Calculated properties

aqueous-phase conversion of [Fe(H2O)6]³⁺ to [Fe(C6H4O2)(H2O)4]⁺ by uptake of C6H4O2²⁻ and loss of 2 H2O, ligand, in any protonation state: catecholate by ωB97M-V/SMD//B3LYP-D4 with no outer waters (remark: this method missed its lab check; the method's mean absolute error on like measurements is 8.1 log units; a ligand is largely a radical, so the oxidation state is only formal) -> log10 of the stability constant at 25 °C 52.9, Δ_rG⦵(25 °C) -302.1 kJ mol⁻¹
Si_Ti in TiN(111)/o-Hf0.5Zr0.5O2/TiN(111) (O excess of 5.6 nm⁻²), in the electrode's outer plane at interface 1, at a site bonded to 3 N + 3 O, 6.3×10¹³ per cm² by DFT-r2SCAN (remark: one site in one model) -> shortest bond distance from the Si atom, to a neighboring N 1.78 angstrom, Q_Bader(Si) 3.12 e
gaseous BCl(OMe)⁻, singlet, anion of: chloro(methoxo)boron by ωB97X-D3(BJ) -> B–Cl separation 1.969 angstrom, B–O separation 1.387 angstrom, bond angle ∠(Cl–B–O) 102 degrees
diamond cubic elemental silicon, substitutional chromium, charge -1, spin 3/2, about C3v symmetry, nucleus: Si with 4 Si at 2.32 to 2.36 Å, 3.8 Å from the atom with the most spin, mean of 3 alike by DFT-HSE06 -> integrated spin magnetization in the atom's Voronoi volume -0.001 electrons, PAW-sphere s spin population of the atom 0.001 electrons, l = 1 component of the spin population in the atom's PAW sphere -0.004 electrons, d contribution to the site's PAW-sphere spin magnetisation 0.001 electrons
the gas-phase dissociation C2H3⁺ → CH2⁺ + CH, parent molecule: vinyl radical by ωB97M-V//ωB97X-D3(BJ) (remark: not checked against measurements) -> ΔE_diss(0 K) 8.87 eV
antipolar o-Hf0.5Zr0.5O2 (Pbca) with Ti substituted at 6.25% of the cation sites, clamped to the polar phase's (111) plane at -1% biaxial strain, in its own lowest orientation, one quasi-random Hf15Zr15Ti2O64 cell by r²SCAN+rVV10 (remark: not checked against measurements) -> energy difference from the polar Pca2_1 film, E − E_film(Pca2_1) -18.5 meV per formula unit
2H-phase MoSe2 (P63/mmc) with 3.12% Ta-for-Mo substitution (dopant concentration 5.0×10²⁰ cm⁻³), bulk layered crystal, periodic array of neutral dopants, at the undoped r2SCAN+rVV10 lattice, no spin-orbit coupling by r²SCAN on r²SCAN+rVV10 geometries (remark: not checked against measurements; the sampled k-points may miss some valleys) -> depth of the Fermi level below the VBM 0.209 eV, Fermi level position below the conduction band minimum 1.182 eV
peroxide-type STH defect (q = +2) in a-In2O3, on atoms within a few Å of an O site at the top of the valence band, originally bonded to In at 2.05 Å, In at 2.07 Å, In at 2.08 Å, Fermi level at the conduction band minimum, against the perfect film by DFT-r2SCAN (remark: a learned potential made the glass; not checked against measurements, and a related check on crystals missed; one site in one model; includes a lasting rearrangement of the glass) -> E_form, charge state +2 1.75 eV
amorphous multicomponent oxide with In, Ga and Zn cations in a mole ratio of 1:3:2, O atom (bonded to 3 Ga; 2.69 Å from the defect) at an O vacancy holding one H (charge +1; as H on metal; the missing O was bonded to 1 In and 3 Ga; nearest metals Ga at 1.6 Å, Ga at 2.3 Å, In at 2.4 Å, Ga at 2.5 Å and Ga at 3.1 Å) by LAK on r²SCAN geometries (remark: such values missed their lab check; a learned potential made the glass) -> ¹⁷O quadrupole coupling C_Q (eQV_zz/h) 5.81 MHz
third transition state in the aqueous cleavage of the Si-O bond of Si(CH2SiH3)(OH)2-OSiH3 (a cluster model of a low-k film or a silane's monolayer) by HF2⁻, 3 further explicit waters, etchant at 1 mol/L, associative path; at this point: Si-O breaks and H transfer by ωB97M-V/SMD//B3LYP-D4 -> Wiberg index of the scissile Si–O bond to the leaving group 0.18, net atomic charge of the silicon centre from intrinsic atomic orbitals 1.85 e, intrinsic atomic orbital (IAO) charge of the departing oxygen -0.90 e
surface-hydroxylated α-Al2O3(0001) with bridge-bonded OH at an areal density of 15.3 nm⁻², band of the Hf-Cl stretch of Cl bonded to Hf (one mode per cell) at the reacting site after the step O-H* + O-HfCl3* → (O)2HfCl2* + HCl (earlier: HfCl4 binds at O-H and loses Cl as HCl), 1.4 nm² cell by DFT-PBEsol (remark: such values missed their lab check in r2SCAN+rVV10; the product may have lower forms; less sure, as it couples to atoms that were held) -> harmonic vibrational frequency 327 cm^-1
clean Pd(111) surface, etch step CHF3(g) → CHF2 (on 1 Pd) + F (on 3 Pd) (CHF3 breaking its C-F bond), 1.05 nm² cell by r²SCAN+rVV10 (remark: r2SCAN+rVV10's magnetism here may be an artefact) -> fluorine-carbon distance in the transition-state geometry, for the bond that breaks 1.86 angstrom, lower bound on the imaginary frequency of the transition state 574 cm^-1
cubic nickel monoaluminide in Pm-3m, no. 221, off-center F on Ni's site by RPBE (remark: not checked against measurements) -> E_f − E_f,min for F sites, Ni-rich limit bounded by zero native defect formation energy 0.00 eV, E_f − E_f,min for F sites, Al-rich limit bounded by zero native defect formation energy 0.00 eV, defect formation energy relative to the lowest-energy F site, with chemical potentials halfway between their extremes 0.00 eV
polar Pca2₁ orthorhombic HfO2, (111) film at +2% biaxial strain by HSE06 on r²SCAN+rVV10 geometries (remark: not checked against measurements) -> calculated bandgap energy 6.08 eV
SiCl3N(CH3)2(ads) → N(CH3)2(ads) + SiCl3(ads) on mixed-terminated (Ni/Si) NiSi(111) by r²SCAN+rVV10//rev-vdW-DF2 (remark: the same calculation in rev-vdW-DF2 missed its lab check; only an estimate, as no saddle converged; further bonds break past the saddle) -> activation energy from the adsorbed reactant 1.02 eV, transition-state energy referenced to the vapour-phase reactant 0.16 eV
initially bare Cu(111), after adsorbing 1.5 N per nm², 0.66 nm² cell by r²SCAN+rVV10 -> number of back bonds broken in the simulation cell 0.0
amorphous Ga-Zn oxide (Ga:Zn = 5:1), Ga atom (bonded to 4 O; 3.52 Å from the defect) at an O vacancy holding one H (charge -1; as H on metal; the missing O was bonded to 3 Ga; nearest metals Ga at 1.3 Å, Ga at 2.0 Å, Ga at 2.4 Å, Ga at 3.0 Å and Ga at 3.5 Å) by DFT-r2SCAN (remark: such values missed their lab check; a learned potential made the glass; metals trap two of the electrons, and in HSE06 such forms are almost never as stable as charge +1) -> ⁷¹Ga quadrupolar coupling constant C_Q -15.7 MHz, asymmetry parameter η of the electric field gradient tensor 0.20
wurtzite AlN in P63mc, interstitial Ta by r²SCAN with HSE06 band edges (remark: a lower state may be missing; an unsure finite-size correction; such peaks were too low in GaN) -> luminescence band maximum for radiative capture of a hole by the defect with charge +2 2.38 eV
alpha-aluminium trifluoride, boron interstitial defect by r²SCAN with HSE06 band edges (remark: a lower state may be missing; an unsure finite-size correction) -> ZPL energy for hole capture by the +2 charge state 5.40 eV, Franck–Condon shift for hole capture at charge +2 5.09 eV, mean phonon energy of the q → q + 1 hole-capture transition with q = +2 74 meV, lower bound on the Huang–Rhys factor S for hole capture in charge state +2 69.1, ΔE_b (classical, nonradiative hole capture, q = +2) 0.00 eV
single Sc atom on free-standing monolayer 1H-WS2 with a single W vacancy by HSE06+rVV10 on r²SCAN+rVV10 geometries (remark: the same calculation in r2SCAN+rVV10 missed its lab check) -> binding energy at the global-minimum site with respect to the free atom, positive if bound 11.30 eV, ΔE at the most stable site, relative to an adatom on the defect-free sheet -9.87 eV
V_N near the interface of coherently strained Al0.25Ga0.75N on GaN(0001), 6.1 Å into the Al0.25Ga0.75N from interface 1, the Ga face, (0001), of GaN against Al0.25Ga0.75N, at a site bonded to 1 Al + 3 Ga by TASK (remark: one site in one model; one charge is only metastable; the same calculation in HSE06 missed its lab check) -> energy of the +3/+1 transition level relative to the valence-band edge of GaN -0.03 eV, energy of the +2/+1 transition level relative to the valence-band edge of GaN -0.12 eV
O/TiN(100) with 1.4 O atoms nm⁻² adsorbed on the originally clean surface, 0.71 nm² cell by rev-vdW-DF2//r²SCAN+rVV10 (remark: a rebuilt layer, which a real surface needn't reach) -> work function Φ 4.51 eV, work function change relative to the unmodified surface 1.33 eV
reaction Al(EtCp)Cl* → AlCl* + (EtCp)* on Al/Ir-terminated IrAl(110) by harmonic transition-state theory on r²SCAN+rVV10//rev-vdW-DF2 (remark: the same calculation in rev-vdW-DF2 missed its lab check on barriers) -> log10 k_fwd (s⁻¹) at 200 °C 9.2, log10 k_fwd (s⁻¹) at 300 °C 9.9, log10 k_fwd (s⁻¹) at 400 °C 10.4, log10 of the reverse rate constant in s⁻¹ at 300 °C, per site at unit coverages 10.9
antiparallel PtSe2/ZrS2 heterobilayer with AbC AcB stacking (PtSe2 on top), sites lettered from the bottom, anions in capitals, strained to a common lattice by DFT (LDA) (remark: not checked against measurements) -> vacuum-aligned VBM (upper-side vacuum) -5.781 eV, vacuum-aligned CBM (top-side vacuum reference) -5.488 eV